We ran r2SCAN on Zr4CoBi2 (space group I4/mcm) and found that its density of states at the Fermi level is 0.46 per eV per atom. When AlB2-type USi2 is calculated with r2SCAN, the unsigned on-site spin magnetic moment (U, w/ SOC) is 1.89 Bohr magnetons. When Mn2Rh9Zn (space group P4/mmm, tetragonal) is calculated with r2SCAN, the largest sphere-integrated spin magnetic moment is 3.68 Bohr magnetons. When Ca4AsS2Br (space group I4/mmm, tetragonal) is calculated with r2SCAN+rVV10, the energy separation ΔE to the next valence band is 0.00 eV. When Rh8In (space group I4/mmm, tetragonal) is calculated with r2SCAN, the optical absorption per unit volume of a small spherical particle in water between 400 and 700 nm is 8.7 μm²/μm³ and the optical absorption per unit volume of a small spherical particle in water between 700 and 1350 nm is 1.9 μm²/μm³. When Rb4KU3O12 (space group Im-3m) is calculated with HSE06, the calculated Eg (one spin channel) is 4.21 eV. When SrCaCd2F8 (space group I-4m2, tetragonal) is calculated with r2SCAN, the E_above_hull is 17 meV atom⁻¹, the cohesive energy per atom is 4.44 eV/atom and the D_calc is 5.03 g/cc. When La2YRhPd2Sn3 (space group Amm2, orthorhombic) is calculated with r2SCAN, the R at λ = 450 nm is 48 %, the R at λ = 550 nm is 47 %, the R at λ = 633 nm is 50 % and the R at λ = 650 nm is 51 %. We ran r2SCAN on LaRhPdSbAs (space group P4/nmm, tetragonal) and found that its principal EFG component Vzz at the La site is 3.46 ×10²¹ V/m², its asymmetry parameter of the electric field gradient at La is 0.00, its magnitude of the La quadrupole coupling constant is 17.2 MHz, its maximum lanthanum nuclear quadrupole resonance (NQR) frequency is 3.69 MHz, its principal EFG component Vzz at the Rh site is -3.76 ×10²¹ V/m² and its asymmetry parameter of the electric field gradient at Rh is 0.00. When Na2Cu2ThS4 (space group C2/m, monoclinic) is calculated with r2SCAN, the mean Bader basin volume V_Bader of Na is 10.2 Å^3, the mean Bader basin volume V_Bader of Cu is 13.3 Å^3, the mean Bader basin volume V_Bader of Th is 20.0 Å^3 and the mean Bader basin volume V_Bader of S is 30.4 Å^3. When hexagonal HgO is calculated with r2SCAN+rVV10, the stiffness matrix element C11 is 67.0 GPa, the stiffness matrix element C12 is 31.0 GPa, the stiffness matrix element C13 is 36.7 GPa, the stiffness matrix element C33 is 78.4 GPa, the stiffness matrix element C44 is 16.5 GPa and the stiffness matrix element C14 is 5.7 GPa. When BaSc2Bi2S (space group P4/mmm, tetragonal) is calculated with r2SCAN+rVV10, the lightness (L*) is 72, the redness (a*) is -4, the colour coordinate b* is -3 and the C* is 5. We ran r2SCAN+U on NaAg2NiCl6 (space group P1) and found that its mean Bader basin volume V_Bader of Na is 9.3 Å^3, its mean Bader basin volume V_Bader of Ag is 18.1 Å^3, its mean Bader basin volume V_Bader of Ni is 10.4 Å^3 and its mean Bader basin volume V_Bader of Cl is 27.9 Å^3. We ran r2SCAN on YCu5Ga2 (space group Immm) and found that its first-neighbor distance r(Cu–Ga) is 2.41 Å and its first-neighbor distance r(Y–Ga) is 3.01 Å. When Ba2Pd6CuP (space group R-3m) is calculated with r2SCAN, the principal EFG component Vzz at the Ba site is -4.74 ×10²¹ V/m², the asymmetry parameter of the electric field gradient at Ba is 0.00, the magnitude of the Ba quadrupole coupling constant is 27.1 MHz, the maximum barium nuclear quadrupole resonance (NQR) frequency is 13.5 MHz, the principal EFG component Vzz at the Cu site is 6.64 ×10²¹ V/m² and the asymmetry parameter of the electric field gradient at Cu is 0.00. When ScRh3B2 (space group P6/mmm) is calculated with r2SCAN, the real relative permittivity (n² − k²) at 633 nm is -0.16 and the ε″(633 nm) is 18.